First-principles data

Q: What does r2SCAN give for the (01-15) Na4F surface in R-3m?
A: The surface energy is 0.19 J/m2.

Q: What does r2SCAN+rVV10 give for the (001) surface of NaBiSe2 in C2/c?
A: The surface energy is 0.39 J/m2.

Task: estimate the r2SCAN+rVV10 result for the (001) Cs2MgGeTe4 surface in C2/c.
Answer: surface energy 0.21 J/m2

Q: What does r2SCAN give for the (121) BeSiB2As4 surface in I-4?
A: The surface energy is 1.20 J/m2.

Q: What does r2SCAN+rVV10 give for the (100) Pt2Sn2TeS surface in P2_1?
A: The surface energy is 0.66 J/m2.

Task: estimate the r2SCAN+rVV10 result for the (010) TaAu2 surface in Cmcm.
Answer: surface energy 1.71 J/m2

Q: What does r2SCAN+U give for the (100) V2SiO4 surface in Fd-3m (remark: may be polar)?
A: The surface energy is 1.73 J/m2.

Q: What does PBEsol give for the (151) manganese aluminium boride MAB phase surface in Cmmm?
A: The surface energy is 2.75 J/m2.